Simulation summary

| Crystal | Space group | Method | Mean Bader basin volume (Na) [Å³] | Mean Bader basin volume (Si) [Å³] | Mean Bader basin volume (O) [Å³] |
|---|---|---|---|---|---|
| Na2Si2O5 | P21/c | r2SCAN | 9.0 | 2.8 | 19.2 |